When Er2SiO4S (Cmce, orthorhombic) is calculated with r2SCAN, the first moment of the normalized erbium partial phonon density of states is 127 1/cm, the first moment of the normalized silicon partial phonon density of states is 607 1/cm, the first moment of the normalized oxygen partial phonon density of states is 483 1/cm and the first moment of the normalized sulfur partial phonon density of states is 255 1/cm.